Computed values

We ran GGA-PBE on rhombohedral Ag<sub>2</sub>ClBr (No. 166) (-1.5% biaxial strain in the (0001) plane ({111} of the parent cubic lattice)) and found that its lattice constant a is 3.993 Å and its lattice constant c is 20.20 Å.

We ran GGA-PBE on MnNi2 (I4/mmm) and found that its lattice constant a is 2.630 Å, its lattice constant c is 10.21 Å, its density is 8.109 g/cm³, its mean distance to the nearest neighbour is 2.510 Å and its shortest distance between two atoms is 2.501 Å.